Calculated properties

| formula | symmetry | system | lab value | method | remark | result |
|---|---|---|---|---|---|---|
| kotulskite (PdTe) | P63/mmc | - | - | LAK | - | mean density of states in a window of roughly ±0.2 eV centred on EF 0.507 states/eV per atom; average vF 5.660 10⁵ m/s |
| InGaAlSb3 | P1 | P1 order with 62% unlike pairs | - | GGA-PBEsol | - | energy relative to the Cm ordering 0.190 meV/atom |
| SnCuAg | I4/mmm | - | - | PET-OMat-S (machine-learned potential) | - | bulk modulus B 82 GPa |
| 2H-CuGaO2 | P63/mmc | +2% biaxial strain in the (0001) plane | - | GGA-PBEsol | - | electron effective mass m* 0.48 m0 |
| TiZr2N3 | P-3m1 | under biaxial strain of -0.5% in the (0001) plane | - | GGA-PBEsol | - | mean density of states in a window of roughly ±0.2 eV centred on EF 0.340 states/eV per atom; energy relative to the unstrained structure 0.792 meV/atom; mean in-plane stress (negative in compression) -2.270 GPa |
| PbAu2Sb2 | Cmcm | - | - | PET-MAD-S 1.6 (machine-learned potential) | - | atomic volume 30.6 Å³ per atom |
| K2SnCl6 | P21/c | - | - | r²SCAN | doubtful | directional harmonic mean hole mass ⟨1/mh*⟩⁻¹ 3.264 m0 |
| Tl2NiO4 | Pnma | - | - | PBE+U | - | maximum atom-resolved spin moment 1.760 Bohr magnetons |
| Ti2TaRu3Ge3 | Amm2 | - | - | PET-OMat-S (machine-learned potential) | - | atomic volume 15.3 Å³ per atom |
| HfSn2SiO8 | R3m | - | - | LAK | - | directional harmonic mean hole mass ⟨1/mh*⟩⁻¹ 3.066 m0 |
| Ti2O3 | R-3c | using the In2O3 cell parameters | - | LDA | doubtful | mean density of states in a window of roughly ±0.2 eV centred on EF 0.172 states/eV per atom |
| Fe4O3S3 | R32 | - | - | TPSS | not the ground state | mean density of states in a window of roughly ±0.2 eV centred on EF 0.745 states/eV per atom; spin polarisation of the electronic states near the Fermi level 3.98 %; maximum atom-resolved spin moment 3.511 Bohr magnetons |
| Sn2PbBaO6 | Amm2 | under biaxial strain of -0.5% in the (001) plane | - | r²SCAN | without LO-TO splitting | highest optical phonon frequency at Γ 718 cm^-1 |
| ScAsSe2Te2 | P-6m2 | - | - | r²SCAN | doubtful | mean density of states in a window of roughly ±0.2 eV centred on EF 0.657 states/eV per atom |
| CoFeB2 | I-4m2 | - | - | GGA-PBE | - | net magnetic moment μ 0.41 Bohr magnetons per atom |
| periclase (MgO) | - | under biaxial strain of +1.6% in the (111) plane | unstrained MgO (Fm-3m): band gap 7.83 eV | HSE06@PBE | - | calculated direct gap Eg,dir 5.875 eV |